Compound & System & Method & Mean q_B(Sr) [e] & Mean q_B(Zr) [e] & Mean q_B(O) [e] \\
\hline
tetragonal (P42/nmc) ZrO2 with Sr on 6.25% of the cation sites and compensating vacancies on 3.12% of the O sites & clamped to the polar phase's (001) plane at -2% biaxial strain, in its own lowest orientation, one quasi-random Zr30Sr2O62 cell & r2SCAN+rVV10 & 1.59 & 2.69 & -1.35 \\